r2SCAN+rVV10//rev-vdW-DF2 run on reaction Ru(CH3)Cp(CO)2* + H* → RuCp(CO)2* + CH4* on Ru(0001) (remark: the same calculation in rev-vdW-DF2 missed its lab check; the path may rise further; only an estimate, as no saddle converged) finished: reaction barrier referenced to the separately adsorbed reactants = 1.38 eV
optB88-vdW//rev-vdW-DF2 run on MoOCl4_ads + AlH3_ads → AlH3Cl_ads + MoOCl3_ads over Mo(110) (remark: the same calculation in rev-vdW-DF2 missed its lab check; the barrier may be far too high, as the path may not begin at the reactant's lowest pose; only an estimate, as no saddle converged) finished: reaction barrier referenced to the separately adsorbed reactants = 0.71 eV